Compound	Space group	Theory	ΔEf [eV atom⁻¹]
trigonal PuLaRbCl6	P-31c	r2SCAN+U	-2.46
cubic YbFrCl3	Pm-3m	r2SCAN+rVV10	-2.60
BaZnAl	P-6m2	DFT-r2SCAN	-0.20
tetragonal GaRh2YSi	P4/nmm	DFT-r2SCAN	-1.05
monoclinic C14H12F2O8Zn	C2/c	r2SCAN+rVV10	-0.65
tetragonal CdMgCaF6	P42nm	DFT-r2SCAN	-3.47
tetragonal Mg30CuSrO32	P4/mmm	DFT-r2SCAN	-2.86
HfPtGa5	P4/mmm	DFT-r2SCAN	-0.43